Simulation summary

Compound  Space group  Case  Functional  Proportion of the DMFT states at the poorer bandgap edge belonging to one kind of magnetic ion [%]
Ti3O5  Cmc21, #36  double counting: following, bands: r2scan, kelvin: 600  r²SCAN+DMFT at 600 K  73
pyrochlore Gd2Ru2O7  -  double counting: following, bands: pbesol, kelvin: 600  PBEsol+DMFT at 600 K  0.00